DFT results

Crystal & System & Method & Remark & Core-level C 1s binding-energy shift (relative to C bonded to 3 H and C in gaseous tBuOH) [eV] & Initial-state part of the C 1s shift (relative to C bonded to 3 H and C in gaseous tBuOH) [eV] & Final-state (screening) part of the C 1s shift (relative to C bonded to 3 H and C in gaseous tBuOH) [eV] \\
\hline
SiO$_{2}$(101) (α-cristobalite, single SiOH: 4.9 nm⁻²) & C atom (in C10H25HfN2O; bonded to 3 H and C; one of 5 alike) of the adsorbed product of the step O-Hf(NEtMe)3* + tBuOH → O-Hf(NEtMe)2(OtBu)* + HNEtMe (earlier: Hf(NEtMe)4 binds at O-H and loses NEtMe as HNEtMe), θ = 0.61 nm⁻² & r2SCAN ΔSCF on r2SCAN+rVV10 geometries & not checked against measurements; the product may have lower forms & -0.45 & 0.36 & -0.81 \\